First-principles data

formula & space group & theory & volume [Å³/atom] \\
\hline
Bi$_2$Sb$_2$Se$_3$Te$_3$ & No. 12 & PBEsol & 30.2 \\